Simulation summary

compound & space group & case & functional & remark & result \\
\hline
trigonal dipalladium silicide & P31m, #157 & Co-for-Si substitution (site 2 of 2), 1/9 substitution & r²SCAN & - & density of states within about 0.4 eV of the Fermi energy 0.322 states/eV per atom; electron spin polarization in an energy window around E$_{F}$ -8.45 %; M$_{tot}$ per cell 2.661 μ_B; highest spin magnetic moment among all atomic sites 2.200 μ_B \\
tetragonal Ti$_{3}$Pd$_{5}$ & P4/mmm, #123 & W-for-Pd substitution (next to 5 Pd and 5 Ti), 1/20 substitution & GGA-PBEsol & - & density of states within about 0.4 eV of the Fermi energy 0.867 states/eV per atom \\
orthorhombic Hf$_{4}$PdCu & Cmmm, #65 & Zn-for-Cu substitution, 1/6 substitution & GGA-PBEsol & - & density of states within about 0.4 eV of the Fermi energy 0.604 states/eV per atom \\
Bi3TeSe3 & P21/m & - & r2SCAN+SOC & - & density of states within about 0.4 eV of the Fermi energy 0.314 states/eV per atom \\
orthorhombic Mg$_{7}$CdRh$_{4}$ & Imma, #74 & dopants on mutually distant sites & r²SCAN & - & density of states within about 0.4 eV of the Fermi energy 0.376 states/eV per atom; defect pairing energy (negative when pairing is favourable) -0.001 eV \\
orthorhombic TiWCo$_{6}$Al$_{4}$ & Pmmm, #47 & - & r²SCAN & - & density of states within about 0.4 eV of the Fermi energy 0.356 states/eV per atom; electron spin polarization in an energy window around E$_{F}$ 62.24 %; highest spin magnetic moment among all atomic sites 1.229 μ_B \\
cubic TlPdF$_{3}$ & Pm-3m, #221 & In-for-Tl substitution, 1/8 substitution & GGA-PBEsol & - & density of states within about 0.4 eV of the Fermi energy 0.270 states/eV per atom \\
orthorhombic MoVSe$_{4}$ & Pmma, #51 & - & rVV10 & - & density of states within about 0.4 eV of the Fermi energy 0.567 states/eV per atom; electron spin polarization in an energy window around E$_{F}$ -12.37 %; highest spin magnetic moment among all atomic sites 0.511 μ_B \\
NiAs-type SnCu & P6$_{3}$/mmc, #194 & Ga-for-Sn substitution, 1/16 substitution & SG4 & - & density of states within about 0.4 eV of the Fermi energy 0.290 states/eV per atom \\
tetragonal Ti$_{2}$Ni$_{2}$Al & P4/mbm, #127 & Ag-for-Ni substitution, 1/12 substitution & BEEF-vdW & - & density of states within about 0.4 eV of the Fermi energy 0.748 states/eV per atom \\
orthorhombic Rh$_{4}$CuAl$_{3}$ & Pmmm, #47 & Ni-for-Cu substitution, 1/4 substitution & optB86b-vdW & - & density of states within about 0.4 eV of the Fermi energy 0.464 states/eV per atom \\
tetragonal FeIr$_{3}$Rh$_{12}$ & P4/mmm, #123 & - & vdW-DF & - & density of states within about 0.4 eV of the Fermi energy 1.253 states/eV per atom; electron spin polarization in an energy window around E$_{F}$ 3.11 %; highest spin magnetic moment among all atomic sites 2.987 μ_B \\
triclinic Sr$_{3}$Zn$_{3}$Al & P-1, #2 & neutral vacant Sr site (15-fold site), 28 atoms per supercell & HISS & - & density of states within about 0.4 eV of the Fermi energy 0.530 states/eV per atom \\
monoclinic EuLaI$_{4}$ & C2/c, #15 & Cl-for-I substitution (site 2 of 2), 1/16 substitution & HSE & doubtful & density of states within about 0.4 eV of the Fermi energy 0.118 states/eV per atom \\
orthorhombic MnCu$_{14}$Zn & Amm2, #38 & neutral vacant Cu site (site 2 of 7), 48 atoms per supercell & GGA-PBEsol & - & density of states within about 0.4 eV of the Fermi energy 0.411 states/eV per atom; electron spin polarization in an energy window around E$_{F}$ -26.43 %; M$_{tot}$ per cell 11.52 μ_B; highest spin magnetic moment among all atomic sites 3.498 μ_B \\
monoclinic SrLaIr & P2$_{1}$/m, #11 & - & r2SCAN+SOC & - & density of states within about 0.4 eV of the Fermi energy 0.548 states/eV per atom \\